DFT results

formula, symmetry, functional, remark, ΔE_mix vs. Fm-3m Rb2Se and Fm-3m Rb2S [meV atom⁻¹]
Rb4SeS, P4/mmm, r²SCAN, doubtful: it includes the strain energy of another functional's geometry, 2.714